Computed values

clean (111) surface of copper, reaction CoCp2 → CoC5H5* + C5H5* (CoCp2 = bis(cyclopentadienyl)cobalt), A = 0.88 nm² per cell; RPBE//r²SCAN+rVV10 (remark: not checked against measurements); annealed-surface reaction energy, separated reactants to adsorbed products: 0.78 eV
scission of chemisorbed SiF into F and Si adatoms on Si-terminated TaSi2(10-12); rev-vdW-DF2 (remark: not checked against measurements); surface reaction energy ΔE, each adsorbate in its own cell: 0.23 eV
SiH2Cl* dissociation to SiH2* + Cl* on the CoSi(100) surface exposing both Co and Si; r²SCAN+rVV10//rev-vdW-DF2 (remark: not checked against measurements; the slab's lower magnetic state isn't used); surface reaction energy ΔE, each adsorbate in its own cell: 0.08 eV
CF4(a) → CF3(a) + F(a) on the Mo(110) facet; RPBE//rev-vdW-DF2 (remark: not checked against measurements); surface reaction energy ΔE, each adsorbate in its own cell: -1.12 eV
surface reaction CHNH_ads → CH_ads + NH_ads at the Al/Co-terminated (110) surface of CoAl; r²SCAN+rVV10//rev-vdW-DF2 (remark: not checked against measurements; the slab's lower magnetic state isn't used); surface reaction energy ΔE, each adsorbate in its own cell: -0.29 eV
amorphous SiO2 with 4.1 OH per nm², reaction O-[C6H15Si]* + HfCp(NMe2)3 → O-Hf(C5H5)(NMe2)2* + [C6H15Si]NMe2 (HfCp(NMe2)3 = (cyclopentadienyl)tris(dimethylamido)hafnium) at a full inhibitor layer of butyl(dimethylamino)dimethylsilane (bound by SiMe2(nBu)(NMe2) + H* → SiC6H15* + C2H7N; 2.1 per nm²), 1.45 nm² cell; ωB97M-V//r²SCAN+rVV10 (remark: not checked against measurements; a spectator ligand has slipped on or left its metal; one patch of a glass that a learned potential made; the slab has a lower form); adsorbed-product state energy with respect to the isolated reactants: 1.30 eV
otherwise H-covered Si (001)-2×1 surface with −3.0% in-plane lattice strain, reaction Cl* + H* → HCl(g) (recombinative desorption) at neighbouring atoms of two dimers in one row (Si-Cl and Si-H), A = 2.22 nm² per surface cell; HSE06-D3(BJ)//r²SCAN+rVV10 with a CCSD(T) cluster correction (remark: not checked against measurements; a state with two lone dangling bonds may have a lower, spin-polarized form); ΔE(ads. products), pre-desorption reaction energy: 3.13 eV
the reaction SiCH3* + H* → CH4* + Si* on Si-terminated tetragonal WSi2(112); optB88-vdW//rev-vdW-DF2 (remark: not checked against measurements); surface reaction energy ΔE, each adsorbate in its own cell: 0.50 eV
clean (100) surface of MgO, ligand transfer O* + Hhfac → O-H* + hfac*, which hands hfac to a top Mg atom (originally bonded to 5 O), surface area of 1.41 nm² per cell; rev-vdW-DF2//r²SCAN+rVV10 (remark: not checked against measurements); reaction energy ΔE_r from the isolated reactants to the product: -1.67 eV
amorphous Al2O3 surface bearing 7.2 OH groups per nm², reaction O-H* + HfCp2Me2 → O-Hf(C5H5)Me2* + CpH (HfCp2Me2 = bis(cyclopentadienyl)dimethylhafnium), A = 1.11 nm² per cell; rev-vdW-DF2//r²SCAN+rVV10 (remark: not checked against measurements; one patch of a glass that a learned potential made; the slab has a lower form); adsorbed-product state energy with respect to the isolated reactants: -1.14 eV; overall energy change of reaction from isolated reactants to isolated products: -0.48 eV; E(separated products) − E(separated reactants), with the surface annealed: -0.64 eV; energy of desorption of the volatile product: 0.66 eV
SiH3SiH2(ads) → SiH3(ads) + SiH2(ads) on C49-TiSi2(021) (Si termination, a < c < b); r²SCAN+rVV10//rev-vdW-DF2 (remark: not checked against measurements); surface reaction energy ΔE, each adsorbate in its own cell: -0.65 eV
reaction Ni(tmeda)(CH3)Cl* + H* → Ni(tmeda)Cl* + CH4* on Al/Ni-terminated NiAl(110), tmeda: tetramethylethylenediamine; r²SCAN+rVV10//rev-vdW-DF2 (remark: this method puts whole depositions too far uphill; a bond is so stretched that an adsorbate may be little more than its pieces); surface reaction energy ΔE, each adsorbate in its own cell: -1.15 eV
hydroxylated m-ZrO2(-111) slab carrying 4.5 bridging OH per nm², reaction O-H* + Hf(NMe2)4 → O-Hf(NMe2)3* + HNMe2 (Hf(NMe2)4 = tetrakis(dimethylamido)hafnium) at a full inhibitor layer of butanal (bound by butanal + H* → C4H9O*; 3.0 per nm²), less one molecule per cell,, A = 1.33 nm² per cell; r²SCAN+rVV10 (remark: not checked against measurements; the separated products may be too high); overall energy change of reaction from isolated reactants to isolated products: -2.39 eV
conversion of adsorbed Ti(NH2)Br to adsorbed Ti(HBr)(NH) on the N/Ti-terminated TiN(100) surface; rev-vdW-DF2 (remark: this method puts whole depositions too far uphill); surface reaction energy ΔE, each adsorbate in its own cell: 2.90 eV
Cu2O(100) with a bridging OH density of 5.6 nm⁻², as a model of the native oxide on Cu, reaction O-H* + Hf(OtBu)4 → O-Hf(OtBu)3* + tBuOH (Hf(OtBu)4 = tetrakis(tert-butoxo)hafnium), A = 1.43 nm² per cell; r²SCAN+rVV10 (remark: not checked against measurements); adsorbed-product state energy with respect to the isolated reactants: -1.89 eV; overall energy change of reaction from isolated reactants to isolated products: -1.09 eV; E(separated products) − E(separated reactants), with the surface annealed: -1.23 eV; energy of desorption of the volatile product: 0.80 eV
reaction MoF5* + H* → MoF4* + HF* on Si-terminated Mo3Si(110); r²SCAN+rVV10//rev-vdW-DF2 (remark: this method puts whole depositions too far uphill; a bond is so stretched that an adsorbate may be little more than its pieces); surface reaction energy ΔE, each adsorbate in its own cell: 0.49 eV